With hybrid DFT (HSE06), we obtain for the Pt_Si-Te_Si complex in c-Si (ground-state configuration in each charge state) a change in formation energy at a hydrostatic volume change of -1.5% (charge +1, Fermi level at the valence band top) of 104 meV, a change in formation energy at a hydrostatic volume change of +1.5% (charge +1, Fermi level at the valence band top) of -102 meV, a change in formation energy at -2% biaxial strain in the (001) plane in the most favourable orientation (charge +1, Fermi level at the valence band top) of 129 meV, a change in formation energy at +2% biaxial strain in the (001) plane in the most favourable orientation (charge +1, Fermi level at the valence band top) of -145 meV, a change in formation energy at -1% strain under uniaxial stress along [110] in the most favourable orientation (charge +1, Fermi level at the valence band top) of 20 meV and a change in formation energy at +1% strain under uniaxial stress along [110] in the most favourable orientation (charge +1, Fermi level at the valence band top) of -53 meV.
With hybrid DFT (HSE06), we obtain for the F_O-F_O complex in cubic Sc2O3 [Ia-3] (ground-state configuration in each charge state) (remark: the supercell may bias an open shell's anisotropy; not checked against measurements) a change in formation energy at a hydrostatic volume change of -1.5% (charge -1, Fermi level at the valence band top) of 131 meV, a change in formation energy at a hydrostatic volume change of +1.5% (charge -1, Fermi level at the valence band top) of -133 meV, a change in formation energy at -2% biaxial strain in the (001) plane in the most favourable orientation (charge -1, Fermi level at the valence band top) of 75 meV, a change in formation energy at +2% biaxial strain in the (001) plane in the most favourable orientation (charge -1, Fermi level at the valence band top) of -324 meV, a change in formation energy at -1% strain under uniaxial stress along [110] in the most favourable orientation (charge -1, Fermi level at the valence band top) of 1 meV and a change in formation energy at +1% strain under uniaxial stress along [110] in the most favourable orientation (charge -1, Fermi level at the valence band top) of -92 meV.
With hybrid DFT (HSE06), we obtain for the Mg_Hf-Sn_Hf complex in monoclinic HfO2 [P2_1/c] (ground-state configuration in each charge state) (remark: not checked against measurements) a change in formation energy at a hydrostatic volume change of -1.5% (charge -2, Fermi level at the valence band top) of 54 meV, a change in formation energy at a hydrostatic volume change of +1.5% (charge -2, Fermi level at the valence band top) of -32 meV, a change in formation energy at -2% biaxial strain in the (001) plane (charge -2, Fermi level at the valence band top) of 57 meV, a change in formation energy at +2% biaxial strain in the (001) plane (charge -2, Fermi level at the valence band top) of -45 meV, a change in formation energy at -1% strain under uniaxial stress along [100] (charge -2, Fermi level at the valence band top) of 85 meV and a change in formation energy at +1% strain under uniaxial stress along [100] (charge -2, Fermi level at the valence band top) of -85 meV.
With hybrid DFT (HSE06), we obtain for the Ga_As-Te_As complex in cubic GaAs (ground-state configuration in each charge state) (remark: the spin is unsure) a change in formation energy at a hydrostatic volume change of -1.5% (charge +1, Fermi level at the valence band top) of 146 meV, a change in formation energy at a hydrostatic volume change of +1.5% (charge +1, Fermi level at the valence band top) of -148 meV, a change in formation energy at +2% biaxial strain in the (001) plane in the most favourable orientation (charge +1, Fermi level at the valence band top) of -146 meV, a change in formation energy at -1% strain under uniaxial stress along [110] in the most favourable orientation (charge +1, Fermi level at the valence band top) of 44 meV and a change in formation energy at +1% strain under uniaxial stress along [110] in the most favourable orientation (charge +1, Fermi level at the valence band top) of -47 meV.
Calculations on the point defect Rh_Zn in zincite (ZnO) (ground-state configuration in each charge state) with hybrid DFT (HSE06) (remark: not checked against measurements) yield a change in formation energy at a hydrostatic volume change of -1.5% (charge +2, Fermi level at the valence band top) of 138 meV, a change in formation energy at a hydrostatic volume change of +1.5% (charge +2, Fermi level at the valence band top) of -139 meV, a change in formation energy at -2% biaxial strain in the (001) plane (charge +2, Fermi level at the valence band top) of 343 meV, a change in formation energy at +2% biaxial strain in the (001) plane (charge +2, Fermi level at the valence band top) of -363 meV, a change in formation energy at -1% strain under uniaxial stress along [100] in the most favourable orientation (charge +2, Fermi level at the valence band top) of 57 meV and a change in formation energy at +1% strain under uniaxial stress along [100] in the most favourable orientation (charge +2, Fermi level at the valence band top) of -56 meV.
With hybrid DFT (HSE06), we obtain for the Ti_Mg-v_Mg complex in periclase (MgO) (ground-state configuration in each charge state) (remark: the supercell may bias an open shell's anisotropy; not checked against measurements) a change in formation energy at a hydrostatic volume change of -1.5% (charge -1, Fermi level at the valence band top) of 47 meV, a change in formation energy at a hydrostatic volume change of +1.5% (charge -1, Fermi level at the valence band top) of -50 meV, a change in formation energy at -2% biaxial strain in the (001) plane in the most favourable orientation (charge -1, Fermi level at the valence band top) of -28 meV, a change in formation energy at +2% biaxial strain in the (001) plane in the most favourable orientation (charge -1, Fermi level at the valence band top) of -178 meV, a change in formation energy at -1% strain under uniaxial stress along [110] in the most favourable orientation (charge -1, Fermi level at the valence band top) of -28 meV and a change in formation energy at +1% strain under uniaxial stress along [110] in the most favourable orientation (charge -1, Fermi level at the valence band top) of -80 meV.
Calculations on the N_O-Si_Zr complex in monoclinic ZrO2 [P2_1/c] (ground-state configuration in each charge state) with hybrid DFT (HSE06) (remark: the supercell may bias an open shell's anisotropy; a charge isn't stable at this strain; not checked against measurements) yield a change in formation energy at a hydrostatic volume change of -1.5% (charge +2, Fermi level at the valence band top) of 35 meV, a change in formation energy at +2% biaxial strain in the (001) plane (charge +2, Fermi level at the valence band top) of -21 meV and a change in formation energy at +1% strain under uniaxial stress along [100] (charge +2, Fermi level at the valence band top) of 51 meV.
With hybrid DFT (HSE06), we obtain for the B_Ga-Mn_Ga complex in hexagonal GaN (ground-state configuration in each charge state) (remark: not checked against measurements) a change in formation energy at a hydrostatic volume change of -1.5% (charge +1, Fermi level at the valence band top) of -265 meV, a change in formation energy at a hydrostatic volume change of +1.5% (charge +1, Fermi level at the valence band top) of 253 meV, a change in formation energy at -2% biaxial strain in the (001) plane (charge +1, Fermi level at the valence band top) of -414 meV, a change in formation energy at +2% biaxial strain in the (001) plane (charge +1, Fermi level at the valence band top) of 488 meV, a change in formation energy at -1% strain under uniaxial stress along [100] in the most favourable orientation (charge +1, Fermi level at the valence band top) of -64 meV and a change in formation energy at +1% strain under uniaxial stress along [100] in the most favourable orientation (charge +1, Fermi level at the valence band top) of 56 meV.
Calculations on F on O's site next to Zr on Al's site in alpha-Al2O3 [R-3c] (in its lowest form at each charge) with hybrid DFT (HSE06) (remark: the supercell may bias an open shell's anisotropy; not checked against measurements) yield a change in formation energy at a hydrostatic volume change of -1.5% (charge -1, Fermi level at the valence band top) of 383 meV, a change in formation energy at a hydrostatic volume change of +1.5% (charge -1, Fermi level at the valence band top) of -389 meV, a change in formation energy at -2% biaxial strain in the (001) plane (charge -1, Fermi level at the valence band top) of 836 meV, a change in formation energy at +2% biaxial strain in the (001) plane (charge -1, Fermi level at the valence band top) of -1174 meV, a change in formation energy at -1% strain under uniaxial stress along [100] in the most favourable orientation (charge -1, Fermi level at the valence band top) of 79 meV and a change in formation energy at +1% strain under uniaxial stress along [100] in the most favourable orientation (charge -1, Fermi level at the valence band top) of -280 meV.